Simulation summary

Within rev-vdW-DF2, the reaction NH3* → NH2* + H* on Rh(211) precovered with 1.7 hfac per nm² (1.78 nm² cell, hfac: hexafluoroacetylacetonate) (remark: not checked against measurements; the layer has a lower arrangement that the search missed; the search may have missed a lower arrangement of the layer) is found to have a reaction energy (each species adsorbed separately) of 0.02 eV.